{"compound": "orthorhombic Pt2PdSi", "space_group": "Imma", "method": "DFT (r2SCAN)", "E_f [eV/atom]": -0.55}
{"compound": "rhombohedral LiNi12B6", "space_group": "R-3m", "method": "DFT (r2SCAN)", "E_f [eV/atom]": -0.26}
{"compound": "RbNaCrO4", "space_group": "P-3", "method": "DFT (r2SCAN)", "E_f [eV/atom]": -2.08}
{"compound": "triclinic La4I9Br3", "space_group": "P1", "method": "DFT (PBEsol)", "E_f [eV/atom]": -1.65}
{"compound": "monoclinic CsKFe2S4", "space_group": "C2", "method": "DFT (r2SCAN)", "E_f [eV/atom]": -1.06}
{"compound": "hexagonal TiNbAlB6", "space_group": "P-6m2", "system": "nonmagnetic calculation", "method": "DFT (r2SCAN)", "E_f [eV/atom]": -0.63}
{"compound": "monoclinic Cs4SnSeCl4", "space_group": "C2/m", "method": "r2SCAN+rVV10", "E_f [eV/atom]": -1.88}
{"compound": "trigonal ZrTc2O6", "space_group": "P-31m", "method": "DFT (r2SCAN)", "E_f [eV/atom]": -2.31}
{"compound": "Gd2FeSc2Cl4", "space_group": "Cc", "method": "DFT (r2SCAN)", "E_f [eV/atom]": -1.54}
{"compound": "orthorhombic Tl2Pt3Se4", "space_group": "Immm", "method": "r2SCAN+rVV10", "E_f [eV/atom]": -0.39}
{"compound": "monoclinic BiAlSiO5", "space_group": "C2/c", "method": "DFT (PBE)", "E_f [eV/atom]": -2.34}
{"compound": "tetragonal K2TlAc3Se6", "space_group": "I41/amd", "method": "r2SCAN+rVV10", "E_f [eV/atom]": -1.91}